DFT results

Calculations on Ag2LaSbTe3S (Pm) (on the lattice of Na2LaSbTe3S) with evGW@r2SCAN yield a calculated band gap of 1.1 eV.
With hybrid DFT (HSE06), we obtain for Cs2TlCl3 (Immm) a calculated band gap of 5.0 eV.
Calculations on Tl2InBr4Cl (I4mm) (on the lattice of Cs2InBr4Cl) with CAM-B3LYP yield a calculated band gap of 6.7 eV.
Calculations on HfTa3C4 (C2/m) with DFT-PBEsol yield a calculated band gap of 0.0 eV.